GGA-PBEsol run on MnU (Fd-3m, No. 227) finished: bulk modulus = 168 GPa